Simulation summary

Compound & Symmetry & Case & Theory & Remark & Net spin moment of the cell [μB] & Largest spin moment on one atom [μB] \\
\hline
Cs$_{2}$Mn$_{3}$Te$_{4}$ & Ibam, orthorhombic & neutral Mn vacancy (site 2 of 2), 36-atom simulation cell & PBEsol & not the ground state; doubtful: it relaxed to a cell whose proportions differ from the given one's by over 8% & 53 & 4.323 \\
Sr$_{2}$Hf$_{3}$O$_{8}$ & C2/m, monoclinic & substitutional P impurity at the O site (site 2 of 3), site fraction 1/16 & PBEsol & - & 1 & 0.493 \\
m-LaVO$_{4}$ & - & substitutional P impurity at the O site (site 2 of 4), site fraction 1/16 & rVV10+U & - & 1 & 0.845 \\
FrAsTeO$_{6}$ & P312, trigonal & substitutional F impurity at the O site, site fraction 1/18 & r²SCAN+rVV10 & doubtful: the cell isn't fully relaxed & 1 & 0.182 \\